Calculated properties

Formula	Symmetry	System	Method	Result
BaCu<sub>2</sub>Ni	R-3m	-	GGA-PBEsol	lowest optical phonon at the zone centre (negative if imaginary) 48.89 cm⁻¹; resistivity from phonons at 300 K (in the basal plane) 9.084 μΩ cm; resistivity from phonons at 300 K (along c) 33.14 μΩ cm; electron-phonon coupling constant λ 0.210; electrons' mean free path at 300 K 11.30 nm
aluminium (Al)	Cmcm	-	r²SCAN	lowest optical phonon at the zone centre (negative if imaginary) 158.6 cm⁻¹
cubic rhenium(VI) oxide	-	at 12 GPa	HSEsol	lowest optical phonon at the zone centre (negative if imaginary) 392.2 cm⁻¹
IrMo<sub>2</sub>Rh	P4/mmm	-	GGA-PBEsol	lowest optical phonon at the zone centre (negative if imaginary) 121.6 cm⁻¹
ordered Sr<sub>0.75</sub>Ca<sub>0.25</sub>Se<sub>2</sub>	P2	+2.4% uniaxial strain along [001], other dimensions held	PET-MAD-S 1.6+D3(BJ) (machine-learned potential)	lowest optical phonon at the zone centre (negative if imaginary) 48.68 cm⁻¹
YFe2Ga2C	P4/mmm	+3% biaxial strain in the (001) plane	PET-OMat-S (machine-learned potential)	lowest optical phonon at the zone centre (negative if imaginary) 151.2 cm⁻¹
As<sub>6</sub>GaIn<sub>3</sub>Sb<sub>2</sub>	P3m1	-	GGA-PBEsol	lowest optical phonon at the zone centre (negative if imaginary) 29.79 cm⁻¹
Ga<sub>3</sub>Ge<sub>2</sub>O<sub>14</sub>SbSr<sub>3</sub>	P321	+3% biaxial strain in the (0001) plane, other dimensions held	r2SCAN+D3(BJ)	lowest optical phonon at the zone centre (negative if imaginary) 39.57 cm⁻¹; mean electronic relative permittivity 3.228; long-wavelength refractive index (mean over directions) 1.797; birefringence (extraordinary less ordinary index) 0.010
Bi<sub>4</sub>Gd<sub>4</sub>Pd<sub>3</sub>Pt	P-43m	-	r²SCAN	lowest optical phonon at the zone centre (negative if imaginary) 74.22 cm⁻¹
wurtzite indium monoarsenide	P6<sub>3</sub>mc	+1.6% uniaxial strain along [0001], other dimensions held	rev-vdW-DF2	lowest optical phonon at the zone centre (negative if imaginary) 47.77 cm⁻¹
Co<sub>4</sub>MoTi<sub>5</sub>	P4/mmm	-0.75% biaxial strain in the (110) plane	EAM (force field)	lowest optical phonon at the zone centre (negative if imaginary) 74.52 cm⁻¹
KLiTe<sub>2</sub>Zn	P3m1	-	GGA-PBEsol	lowest optical phonon at the zone centre (negative if imaginary) 49.94 cm⁻¹
In5AlAs3Bi3	P3m1	on the lattice of In5AlAs3Sb3	GGA-PBEsol	lowest optical phonon at the zone centre (negative if imaginary) 15.55 cm⁻¹
Al<sub>3</sub>B<sub>2</sub>N<sub>4</sub>Sb	R3m	-	MACE-MPA-0 (machine-learned potential)	lowest optical phonon at the zone centre (negative if imaginary) 37.11 cm⁻¹
C<sub>2</sub>TiV	R-3m	-	MACE-MPA-0 (machine-learned potential)	lowest optical phonon at the zone centre (negative if imaginary) 201.0 cm⁻¹
Al<sub>5</sub>As<sub>6</sub>Ga	C222	-	GGA-PBEsol	lowest optical phonon at the zone centre (negative if imaginary) 79.27 cm⁻¹; mean lattice thermal conductivity at 300 K 38.97 W/(m K); mean lattice thermal conductivity at 300 K with a single isotope of each element 39.23 W/(m K)